First-principles data

HISS run on GaGePt2Sr (P4/nmm, tetragonal), neutral strontium vacancy defect, supercell of 30 atoms finished: density of electronic states g(E) within roughly 0.4 eV on either side of the Fermi level = 0.450 states/eV per atom
rev-vdW-DF2 run on MoTa2W5 (Pbam, orthorhombic), neutral tungsten vacancy defect (site 2 of 3), supercell of 32 atoms finished: density of electronic states g(E) within roughly 0.4 eV on either side of the Fermi level = 0.572 states/eV per atom
rMS-RPBEl run on B2CrV (Amm2, orthorhombic) finished: density of electronic states g(E) within roughly 0.4 eV on either side of the Fermi level = 0.500 states/eV per atom
r2SCAN run on Ge2Ir3Sc3Si (P31m, trigonal) finished: density of electronic states g(E) within roughly 0.4 eV on either side of the Fermi level = 0.299 states/eV per atom
r²SCAN+SOC run on CaO4Ti2 (Cmcm, orthorhombic), substitutional silver on the calcium site, 1 out of 6 finished: density of electronic states g(E) within roughly 0.4 eV on either side of the Fermi level = 0.400 states/eV per atom
optPBE-vdW run on Hf2Te6Ti (P-3m1, trigonal), neutral titanium vacancy defect, supercell of 36 atoms (remark: doubtful: the average over energy may be far from the value at the Fermi level itself, and can even change the other way) finished: density of electronic states g(E) within roughly 0.4 eV on either side of the Fermi level = 0.357 states/eV per atom
r2SCAN run on AsCu3S4 (P-43m, cubic), substitutional antimony on the sulfur site, 1 out of 16 finished: density of electronic states g(E) within roughly 0.4 eV on either side of the Fermi level = 0.380 states/eV per atom
r2SCAN run on As2B3InP2 (Amm2, orthorhombic), substitutional cadmium on the indium site, x_Cd = 16.7% finished: density of electronic states g(E) within roughly 0.4 eV on either side of the Fermi level = 0.063 states/eV per atom
MS-PBEl run on Pd5Sc4Y (P4/mmm, tetragonal), substitutional gold on the palladium site (site 2 of 3), 1 out of 20 finished: density of electronic states g(E) within roughly 0.4 eV on either side of the Fermi level = 0.598 states/eV per atom
AM05 run on CaCu2P2Sr (P-3m1, trigonal), neutral calcium vacancy defect, supercell of 24 atoms finished: density of electronic states g(E) within roughly 0.4 eV on either side of the Fermi level = 0.226 states/eV per atom
HSEsol run on low-temperature triclinic iridium ditelluride finished: density of electronic states g(E) within roughly 0.4 eV on either side of the Fermi level = 0.312 states/eV per atom
OFR2 run on Ti2W (P-3m1, trigonal), neutral titanium on the tungsten site, supercell of 27 atoms finished: density of electronic states g(E) within roughly 0.4 eV on either side of the Fermi level = 1.410 states/eV per atom
optB86b-vdW run on Fe4P2Sc (P42/mnm, tetragonal), substitutional platinum on the iron site, 1 out of 16 finished: density of electronic states g(E) within roughly 0.4 eV on either side of the Fermi level = 0.968 states/eV per atom, DOS spin polarization near E_F = -14.66 %, total spin magnetic moment of the cell = 23.93 μ_B, highest spin moment of any atom = 1.968 μ_B
r²SCAN+D3(BJ) run on Ru3Y3Zn8 (C2/m, monoclinic) finished: density of electronic states g(E) within roughly 0.4 eV on either side of the Fermi level = 0.555 states/eV per atom
PBEsol run on TiTaCo5Pt (Pmm2), Zr substituting for Ta, 1 in 4 finished: density of electronic states g(E) within roughly 0.4 eV on either side of the Fermi level = 1.128 states/eV per atom
LDA run on A15 AuTa3, substitutional niobium on the gold site, 1 out of 8 finished: density of electronic states g(E) within roughly 0.4 eV on either side of the Fermi level = 1.028 states/eV per atom